[HISS] TaNb5AsP5 (Imm2): theoretical band gap E_g = 0.00 eV